Calculated properties

## monoclinic thorium sesquisulfide (C2/m)
r2SCAN+rVV10 results
ΔH_f: -2.07 eV/atom
observed: Th2S3 (Pnma): formation enthalpy = -262 kcal/mol (298 K)

## monoclinic Ba2O8Sn3 (C2/m), (22-1) facet
r²SCAN results
specific surface energy: 0.87 J/m^2

## orthorhombic Ge2HN3 (Cmc2_1)
HSE results
calculated smallest direct band-gap energy E_g,dir: 4.72 eV
calculated band gap including spin-orbit coupling: 4.56 eV
mass per unit volume: 4.47 g/cc
formation energy with respect to competing phases: -9 meV per atom

## triclinic As4Cd7CrP12Si8 (P1)
r2SCANh results
maximum magnetic moment on an individual atom: 3.38 μB
spontaneous magnetization: 0.00 T

## brownmillerite In2O5Sr2
HSE results
calculated VBM–CBM gap: 2.31 eV

## triclinic CdNi36O40Zn3 (P-1)
HSE results
mass per unit volume: 6.87 g/cc
formation energy with respect to competing phases: 23 meV per atom

## orthorhombic calcium titanium oxide (Pnma)
r2SCANh results
total magnetic moment per atom: 0.00 μ_B/atom

## BaZnGe (P63/mmc), (0001) surface
r²SCAN results
remark: on (0001), next to Ba and Ge
r2SCAN activation energy for dissociation of adsorbed H2: 0.02 eV
DFT-r2SCAN transition-state energy for bond cleavage in H2: -0.07 eV
final-state energy for H2 dissociation onto adjacent sites (r2SCAN): -0.45 eV

## cubic Co4Ga3Ge (Im-3m), (110) facet, slab: large
r²SCAN results
adsorption energy E_ads of C at the r2SCAN level: 2.582 eV
CH3 adsorption energy (r2SCAN): 0.80 eV
E_ads(C) − E_ads(CH3) (r²SCAN): 1.78 eV

## alpha-pentatantalum trisilicide, (110) facet
r²SCAN results
specific surface energy: 2.81 J/m^2

## BeNi7C32O32 (R3)
DD-r2SCANH results
bandgap difference (lowest direct − fundamental, DD-r2SCANH): 0.00 eV

## triclinic CuIIn2S3 (P1)
HSE results
calculated smallest direct band-gap energy E_g,dir: 1.91 eV
calculated band gap including spin-orbit coupling: 1.90 eV
mass per unit volume: 4.49 g/cc
formation energy with respect to competing phases: 71 meV per atom